DFT results

r²SCAN gives Ta5VMo6 in Immm a C_abs/V of a small sphere in water (400–700 nm) of 13 μm²/μm³ and a C_abs/V of a small sphere in water (700–1350 nm) of 4.2 μm²/μm³.
r²SCAN predicts that Y2VCoSi2C in Cm has a C_abs/V of a small sphere in water (400–700 nm) of 14 μm²/μm³ and a C_abs/V of a small sphere in water (700–1350 nm) of 4.7 μm²/μm³.
r²SCAN predicts that Mg3Ir2Ga in Fd-3m has a C_abs/V of a small sphere in water (400–700 nm) of 15 μm²/μm³ and a C_abs/V of a small sphere in water (700–1350 nm) of 4.8 μm²/μm³.
r²SCAN predicts that Sr2MgAg3Al4 in P-4m2 has a C_abs/V of a small sphere in water (400–700 nm) of 29 μm²/μm³ and a C_abs/V of a small sphere in water (700–1350 nm) of 4.8 μm²/μm³.
r²SCAN gives Sr2CuH6 in I4/mmm a C_abs/V of a small sphere in water (400–700 nm) of 9.9 μm²/μm³ and a C_abs/V of a small sphere in water (700–1350 nm) of 31 μm²/μm³.
r²SCAN predicts that Sr2MgPt3Sn4 in P-4m2 has a C_abs/V of a small sphere in water (400–700 nm) of 27 μm²/μm³ and a C_abs/V of a small sphere in water (700–1350 nm) of 7.2 μm²/μm³.
r²SCAN predicts that Ba4SrB3N6 in Im-3m has a C_abs/V of a small sphere in water (400–700 nm) of 3.2 μm²/μm³ and a C_abs/V of a small sphere in water (700–1350 nm) of 14 μm²/μm³.
r²SCAN predicts that ScAuGaAl in Pmmm has a C_abs/V of a small sphere in water (400–700 nm) of 15 μm²/μm³ and a C_abs/V of a small sphere in water (700–1350 nm) of 5.4 μm²/μm³.
r²SCAN+rVV10 predicts that Sc5Se8 in C2/m has a C_abs/V of a small sphere in water (400–700 nm) of 6.8 μm²/μm³ and a C_abs/V of a small sphere in water (700–1350 nm) of 5.9 μm²/μm³.
r²SCAN predicts that Ti2NiPt in Pmmn has a C_abs/V of a small sphere in water (400–700 nm) of 11 μm²/μm³ and a C_abs/V of a small sphere in water (700–1350 nm) of 4.0 μm²/μm³.
r²SCAN predicts that Sc3Ta2NbC6 in C2/m has a C_abs/V of a small sphere in water (400–700 nm) of 17 μm²/μm³ and a C_abs/V of a small sphere in water (700–1350 nm) of 6.4 μm²/μm³.
r²SCAN predicts that MgRh2Ga4 in P4_2/mnm has a C_abs/V of a small sphere in water (400–700 nm) of 11 μm²/μm³ and a C_abs/V of a small sphere in water (700–1350 nm) of 6.5 μm²/μm³.